At the MACE-MPA-0 (machine-learned potential) level, a freestanding sheet of LaOBiSe2 shows a heat of formation of -1.78 eV per atom.